First-principles data

Task: estimate the HISS result for a near-interface O_i at the GaN(0001)/HfO2 interface (1.0 Å into the amorphous HfO2 from interface 1, the Ga face, (0001), of GaN against HfO2, bonded to 2 Ga + 1 N at charge +2, bonded to 1 Ga + 2 Hf at charge -2) (remark: one site in one model; a metastable level in HSE06; its depth differs with its charge; the same calculation in HSE06 missed its lab check).
Answer: (+2/+1) charge transition level above the VBM of GaN 0.92 eV

Task: estimate the r2SCAN result for a Ga vacancy near the interface of Al2SiO5 on GaN(0001) (6.1 Å into the GaN from interface 1, the Ga face, (0001), of GaN against Al2SiO5, at a site bonded to 4 N) (remark: one site in one model; a metastable level in HSE06; a broken-symmetry spin state; the same calculation in HSE06 missed its lab check).
Answer: (+1/0) charge transition level above the VBM of GaN 0.05 eV